Simulation summary

Mg4NiIrIn2 (space group P-6m2) / r2SCAN (remark: metallic, and in good metals electrons carry most of the heat) / bulk modulus divided by modulus of rigidity: 2.75 / longitudinal sound velocity: 4.38 km s⁻¹ / speed of sound (transverse waves): 2.17 km s⁻¹ / mean sound velocity v$_m$: 2.44 km s⁻¹ / Debye temperature (Θ$_D$): 272 K / κ$_{ph}$,min: 0.68 W/m-K
SbSe$_2$ (space group C2/m) / r2SCAN+rVV10 / bulk modulus divided by modulus of rigidity: 1.93 / longitudinal sound velocity: 2.84 km s⁻¹ / speed of sound (transverse waves): 1.57 km s⁻¹ / mean sound velocity v$_m$: 1.75 km s⁻¹ / Debye temperature (Θ$_D$): 171 K / κ$_{ph}$,min: 0.36 W/m-K